First-principles data

With HSE, we obtain for corundum-type vanadium(III) oxide (R-3c) (remark: the magnetic order is undecided) a maximum on-site magnetic moment of 1.48 μB, a saturation magnetic polarisation Js of 0.00 T and a magnetic energy difference ΔE = E_other − EFM (lowest-energy other order) of -26 meV per magnetic atom. Experimentally, it has an ordered moment of 1.2 μB (for V).
Calculations on antifluorite sodium oxide with r²SCAN yield a G of 35 GPa and a Young's modulus of 85 GPa.
With r²SCAN, we obtain for the (100) face of Co1 Ge1 In1 (Pnma) a specific surface energy of 0.89 J m⁻².
Calculations on CdGa4Sb4Se (R3m) with r2SCAN+rVV10 yield a bulk modulus K of 55 GPa.